{"formula": "Al1 In2 N1 Sb2", "sg": "#156", "case": "at 4 GPa", "xc": "r2SCAN+rVV10", "near-Fermi-level density of states (DOS, window half-width ≈ 0.2 eV) [states/eV per atom]": 0.163}
{"formula": "TaNb3Se2", "sg": "P4mm", "case": "-3% biaxial strain in the (001) plane", "xc": "rVV10", "near-Fermi-level density of states (DOS, window half-width ≈ 0.2 eV) [states/eV per atom]": 0.774, "strain energy [meV per atom]": 33.44, "average of the two in-plane principal stresses (tension taken as positive) [GPa]": -9.001}
{"formula": "MgZr2Rh", "sg": "P4mm", "xc": "LAK", "near-Fermi-level density of states (DOS, window half-width ≈ 0.2 eV) [states/eV per atom]": 0.439, "⟨vF⟩ [10⁵ m/s]": 4.290}
{"formula": "TiPtGe", "sg": "P-62m", "xc": "DFT-HSE06", "near-Fermi-level density of states (DOS, window half-width ≈ 0.2 eV) [states/eV per atom]": 0.380}
{"formula": "ordered LaAgSb₀.₅P₀.₅", "sg": "#187", "xc": "AM05", "near-Fermi-level density of states (DOS, window half-width ≈ 0.2 eV) [states/eV per atom]": 0.858}
{"formula": "Ge2 Ni1 Sr1 Zn1", "sg": "#107", "xc": "BEEF-vdW", "near-Fermi-level density of states (DOS, window half-width ≈ 0.2 eV) [states/eV per atom]": 0.483}
{"formula": "BaSrCuAs2", "sg": "Cmc21", "xc": "BEEF-vdW", "remark": "doubtful: it relaxed to a cell whose proportions differ from the given one's by over 8%", "near-Fermi-level density of states (DOS, window half-width ≈ 0.2 eV) [states/eV per atom]": 0.667}
{"formula": "ordered Zr₀.₂₅Ti₀.₇₅Cu", "sg": "#99", "xc": "DFT-HSE06", "near-Fermi-level density of states (DOS, window half-width ≈ 0.2 eV) [states/eV per atom]": 0.539}
{"formula": "C1 Hf1 N3 Ti3", "sg": "#221", "case": "on the lattice of HfZr3CN3", "xc": "HSE03", "near-Fermi-level density of states (DOS, window half-width ≈ 0.2 eV) [states/eV per atom]": 0.403}
{"formula": "delta-NbNi₃", "case": "-2% uniaxial strain along [010]", "xc": "DFT-PBEsol", "near-Fermi-level density of states (DOS, window half-width ≈ 0.2 eV) [states/eV per atom]": 0.634, "strain energy [meV per atom]": 4.930, "stress along the uniaxial loading direction (positive for tension) [GPa]": -6.879}
{"formula": "Ti2WIn", "sg": "P4/mmm", "xc": "HISS", "near-Fermi-level density of states (DOS, window half-width ≈ 0.2 eV) [states/eV per atom]": 0.398, "⟨vF⟩ [10⁵ m/s]": 4.912}
{"formula": "Cu1 Ru1", "sg": "#38", "xc": "DFT-r2SCAN", "near-Fermi-level density of states (DOS, window half-width ≈ 0.2 eV) [states/eV per atom]": 0.913, "free-carrier plasma energy averaged over all directions [eV]": 3.685, "(ρλ)_avg over directions [10⁻¹⁶ Ω m²]": 10.37}
{"formula": "Ru1 V1 W4", "sg": "#123", "xc": "DFT-r2SCAN", "near-Fermi-level density of states (DOS, window half-width ≈ 0.2 eV) [states/eV per atom]": 0.853, "free-carrier plasma energy averaged over all directions [eV]": 3.997, "in-plane Drude plasma frequency [eV]": 4.293, "c-axis Drude plasma frequency [eV]": 3.326, "(ρλ)_avg over directions [10⁻¹⁶ Ω m²]": 11.52, "ρλ figure of merit for basal-plane transport [10⁻¹⁶ Ω m²]": 10.05}
{"formula": "In2Ga3AsBi4", "sg": "R3m", "xc": "DFT-HSE06", "near-Fermi-level density of states (DOS, window half-width ≈ 0.2 eV) [states/eV per atom]": 0.080}
{"formula": "C1 Hf2", "sg": "#164", "xc": "r2SCAN-L", "near-Fermi-level density of states (DOS, window half-width ≈ 0.2 eV) [states/eV per atom]": 0.669, "⟨vF⟩ [10⁵ m/s]": 3.352}
{"formula": "Ca1 Sc1 Se2", "sg": "#166", "case": "on the lattice of CaYSe2", "xc": "DFT-r2SCAN", "near-Fermi-level density of states (DOS, window half-width ≈ 0.2 eV) [states/eV per atom]": 0.569, "⟨vF⟩ [10⁵ m/s]": 4.004, "free-carrier plasma energy averaged over all directions [eV]": 3.610, "in-plane Drude plasma frequency [eV]": 3.943, "c-axis Drude plasma frequency [eV]": 2.828, "(ρλ)_avg over directions [10⁻¹⁶ Ω m²]": 18.47}